Within WC, the (100) face of tetragonal CuIn₅ (space group I4/mcm) (3.5 Å film) is found to have a calculated band gap of 0.00 eV.

V4GaGe (space group P4/mmm) was studied in HSE, where its calculated band gap equals 0.00 eV.

orthorhombic molybdenum monoboride (space group Pnma) was studied in LDA, where its calculated band gap equals 0.00 eV. When MoB (phase not stated) is measured, the band gap is 0 eV (a metal, no gap).

Within B3LYP, monoclinic ordered Na₀.₅Li₀.₅N₃ (space group P2/m) is found to have a calculated band gap of 5.48 eV.

tetragonal ordered LaAs₀.₅P₀.₅ (space group P4/mmm) was studied in HSE12, where its calculated band gap equals 0.22 eV.

Within vdW-DF2, the (110) surface of Mg2PtSn (space group P4/mmm) (8.9 Å film) is found to have a calculated band gap of 0.00 eV.

orthorhombic MgZnCd₂O₄ (space group Pmmm) was studied in HSE (remark: doubtful), where its calculated band gap equals 1.43 eV.

The (110) face of tetragonal ordered IrIn₀.₂Ga₀.₈ (space group P4/mmm) (6.3 Å film) was studied in r²SCAN, where its calculated band gap equals 0.00 eV.